Relaxed structures from a DFT study of the reaction Co(CO)4* → Co(CO)3* + CO* on Al/Co-terminated CoAl(110) precovered with 3.3 C2H5 per nm²

They can include metastable forms and reference structures, such as a clean host or a free molecule. Learned potentials proposed many of the starting structures, and made any amorphous part.

A slab (Al32C6Co32H15), relaxed in rev-vdW-DF2 with the first 32 atoms held:
85
Lattice="9.8332 0 0 -3.2777 9.2708 0 0 0 25" pbc="T T F"
Al 0 0 6
Co 2.458 0 6
Al 4.917 0 6
Co 7.375 0 6
Co -0.819 2.318 6
Al 1.639 2.318 6
Co 4.097 2.318 6
Al 6.555 2.318 6
Al -1.639 4.635 6
Co 0.819 4.635 6
Al 3.278 4.635 6
Co 5.736 4.635 6
Co -2.458 6.953 6
Al 0 6.953 6
Co 2.458 6.953 6
Al 4.917 6.953 6
Co 0.819 1.159 8.007
Al 3.278 1.159 8.007
Co 5.736 1.159 8.007
Al 8.194 1.159 8.007
Al 0 3.477 8.007
Co 2.458 3.477 8.007
Al 4.917 3.477 8.007
Co 7.375 3.477 8.007
Co -0.819 5.794 8.007
Al 1.639 5.794 8.007
Co 4.097 5.794 8.007
Al 6.555 5.794 8.007
Al -1.639 8.112 8.007
Co 0.819 8.112 8.007
Al 3.278 8.112 8.007
Co 5.736 8.112 8.007
Co 7.377 0.006 9.984
Al 1.644 2.318 10.031
Co 4.108 2.317 9.999
Co 9.002 2.318 9.994
Al -1.636 4.633 10.007
Co 0.819 4.649 10.011
Al 3.279 4.637 10.008
Co 5.733 4.637 9.997
Co -2.447 6.941 10.004
Al 4.916 6.949 10.027
Co 2.449 6.954 10.012
Al -3.275 9.267 9.987
Co -0.808 9.257 10.001
Al 1.641 9.268 10.008
Al 6.571 2.309 10.07
Al -0.005 6.955 10.065
Co 0.771 1.087 11.937
Co 5.792 8.168 11.93
Al 3.186 1.208 12.044
Al 0.101 3.397 12.03
Al 5.046 3.392 12.033
Co 2.557 3.534 12.018
Co -0.834 5.685 12.031
Co 4.064 5.702 12.018
Al 3.391 8.076 12.021
Co 0.867 8.196 12.038
Co 5.629 1.005 12.051
Al 8.143 1.187 12.129
Co 7.505 3.616 12.051
Al 1.598 5.825 12.088
Al 6.473 5.837 12.052
Al -1.606 8.082 12.122
C 7.842 4.813 13.723
C 2.839 4.936 13.677
H -1.121 5.612 13.732
H 1.128 8.298 13.732
C 1.958 9.142 13.736
H 2.891 3.805 13.826
H 3.915 5.249 13.864
H 7.009 5.447 14.119
H 2.821 8.567 14.149
H 3.824 1.273 14.693
H -0.719 3.308 14.722
H 0.955 5.201 14.808
C 4.781 0.772 14.907
C 8.2 3.892 14.91
C 2.018 5.477 14.872
H 2.071 6.573 14.941
H 5.528 1.555 15.1
H 7.391 3.169 15.089
H 4.651 0.185 15.835
H -1.484 4.477 15.836
H 2.411 5.066 15.817
